First-principles data

r2SCAN gives ScFeGa$_{2}$ (space group Pnma) a magnetisation of 0.43 T and a spin polarisation at Fermi level of -29 %.

r2SCAN predicts that Hf$_{2}$IrAl$_{3}$ (space group P6$_{3}$/mmc) has a magnetisation of 0.14 T and a spin polarisation at Fermi level of 21 %.

r2SCAN+U+rVV10 predicts that K$_{2}$VBr$_{4}$ (space group Cmmm) has a magnetisation of 0.14 T.

r2SCAN predicts that NiPd14Au (space group Amm2) has a magnetisation of 0.30 T and a spin polarisation at Fermi level of -74 %.

r2SCAN predicts that Y$_{6}$RuIn$_{2}$ (space group Pmm2) has a magnetisation of 0.095 T and a spin polarisation at Fermi level of 21 %.

r2SCAN+U predicts that CsNa2CeBr6 (space group R3) has a magnetisation of 0.032 T.

r2SCAN gives MoZn2Al (space group P4/mmm) a magnetisation of 0.095 T and a spin polarisation at Fermi level of 38 %.

r2SCAN predicts that U$_{2}$ZrS$_{5}$ (space group Pnma) has a magnetisation of 0.41 T and a spin polarisation at Fermi level of 76 %.

r2SCAN gives Cu$_{3}$MnSe$_{4}$ (space group I$\bar{4}$2m) a magnetisation of 0.15 T and a spin polarisation at Fermi level of 26 %.

r2SCAN predicts that KGdP$_{2}$O$_{7}$ (space group C2) has a magnetisation of 0.52 T.

r2SCAN+U gives BaYCoMnO$_{5}$ (space group P4mm) a magnetisation of 0.15 T and a spin polarisation at Fermi level of 40 %.

r2SCAN predicts that Sc$_{3}$Zn$_{2}$Ga$_{3}$ (space group Cmcm) has a magnetisation of 0.064 T and a spin polarisation at Fermi level of 25 %.

r2SCAN+U gives RaPuO$_{4}$ (space group Pbcm) a magnetisation of 0.23 T.

r2SCAN gives YV2Co10 (space group Immm) a magnetisation of 1.08 T and a spin polarisation at Fermi level of -48 %. Measurements on YV2Co10 (ThMn12 type, I4/mmm) find a saturation moment per atom of 0.54 μB (average per 3d transition metal atom).

r2SCAN+U predicts that KLiPuO3 (space group P21/m) has a magnetisation of 0.49 T.

r2SCAN predicts that ScNiPt$_{2}$ (space group I4/mmm) has a magnetisation of 0.15 T and a spin polarisation at Fermi level of -53 %.

r2SCAN+U predicts that MgCoMnF$_{6}$ (space group P$\bar{3}$1c) has a magnetisation of 0.22 T.

r2SCAN+U gives MnPa$_{2}$MoO$_{8}$ (space group I$\bar{4}$m2) a magnetisation of 0.25 T.

r2SCAN predicts that AgMnSeF$_{2}$ (space group P4/mmm) has a magnetisation of 0.62 T and a spin polarisation at Fermi level of 55 %.

r2SCAN predicts that KNaNpO$_{3}$ (space group P2$_{1}$/m) has a magnetisation of 0.35 T.

r2SCAN predicts that Y$_{4}$ZnN$_{3}$ (space group P6$_{3}$/mmc) has a magnetisation of 0.056 T and a spin polarisation at Fermi level of -28 %.

r2SCAN predicts that V3AlB4 (space group Pmmm) has a magnetisation of 0.18 T and a spin polarisation at Fermi level of -40 %.

r2SCAN+U+rVV10 gives HgCrBr$_{3}$ (space group R$\bar{3}$) a magnetisation of 0.23 T.

r2SCAN gives Pd$_{6}$PtAg$_{2}$ (space group C2/m) a magnetisation of 0.15 T and a spin polarisation at Fermi level of -42 %.

r2SCAN gives Rb$_{4}$PuF$_{10}$ (space group P4/m) a magnetisation of 0.079 T.

r2SCAN+U gives K2HgPu3O12 (space group P-1) a magnetisation of 0.074 T.

r2SCAN+rVV10 gives Ba$_{4}$As (space group Cm) a magnetisation of 0.040 T and a spin polarisation at Fermi level of 20 %.

r2SCAN+U+rVV10 predicts that Mn5FeO12 (space group C2/m) has a magnetisation of 1.06 T.

r2SCAN gives Zr3Co8Ga (space group R3m) a magnetisation of 0.67 T and a spin polarisation at Fermi level of -52 %.

r2SCAN+U predicts that TaVMoO6 (space group P-31c) has a magnetisation of 0.47 T and a spin polarisation at Fermi level of 100 %.

r2SCAN gives Mn$_{2}$TaAl (space group P4/mmm) a magnetisation of 0.92 T and a spin polarisation at Fermi level of 8 %.

r2SCAN+U gives LiGdMnO3 (space group Cmcm) a magnetisation of 0.32 T.